Computed values

Task: estimate the r2SCAN meta-GGA result for the (C_O + Sn_Hf) complex in baddeleyite-type HfO₂ (4-fold Hf-coordinated O site, mean distance 2.20 Å, total magnetic moment 2 μB for q = 0 and 1 μB for q = -1, metastable configuration for q = 0) (remark: one charge is never the lowest (negative U); such values missed their lab check).
Answer: FWHM at 0 K of the luminescence from electron capture by a centre of charge 0 0.49 eV